crystal & space group & theory & result \\
\hline
C12H30Cl2N2NiO6 & P-1 & r2SCAN+rVV10 & mean Bader basin volume V_Bader of N 8.4 Å^3; mean Bader basin volume V_Bader of H 5.2 Å^3; mean Bader basin volume V_Bader of Ni 8.9 Å^3; mean Bader basin volume V_Bader of C 7.3 Å^3; mean Bader basin volume V_Bader of O 14.1 Å^3; mean Bader basin volume V_Bader of Cl 33.4 Å^3 \\
Rh2BaGe2 & Fddd & r²SCAN & mean Bader basin volume V_Bader of Ba 26.5 Å^3; mean Bader basin volume V_Bader of Rh 21.6 Å^3; mean Bader basin volume V_Bader of Ge 19.8 Å^3 \\